formula, symmetry, case, expt., method, result
Sn4S5Se3, P3m1, "+2.4% biaxial strain in the (0001) plane, other dimensions held", -, PBE+D3(BJ), average nearest-neighbor distance ⟨d_NN⟩ 2.654 angstrom; shortest Se–neighbor distance in the first coordination shell 2.720 angstrom; distance from Se to its farthest first-shell neighbor 2.726 angstrom
CuS, P42/mmc, +3% biaxial strain in the (001) plane, -, revPBE, electronic density of states near the Fermi level (within about 0.2 eV) 0.430 states/eV per atom; average Fermi velocity 5.793 10⁵ m/s; E_strained − E_unstrained 8.890 meV atom⁻¹; average in-plane stress (tensile positive) 2.411 GPa
B2 AgMg, -, -, "bulk modulus 68.6 GPa (beta', single crystal, 77 K, from single-crystal elastic constants)", SevenNet-0 (machine-learned potential), K_0 59 GPa
kesterite-type copper zinc silicon selenide, -, -, -, PBEsol, Hill-averaged shear modulus G_H 30.94 GPa; isotropic Young's modulus in the Voigt–Reuss–Hill (VRH) scheme 81.45 GPa; C11 100.6 GPa; C12 59.58 GPa; C13 61.41 GPa